{"compound": "Sc2SeTe2", "space_group": "R3m", "system": "+2.4% biaxial strain in the (0001) plane", "method": "rev-vdW-DF2", "volume [Å³/atom]": 28.3}
{"compound": "BaPdAgGa", "space_group": "R3m", "method": "r²SCAN", "volume [Å³/atom]": 25.1}
{"compound": "URuSn5", "space_group": "P4/mmm", "method": "MACE-MPA-0 (machine-learned potential)", "volume [Å³/atom]": 23.4}
{"compound": "BaSrMg4O6", "space_group": "C2/m", "method": "GGA-PBEsol", "volume [Å³/atom]": 12.2}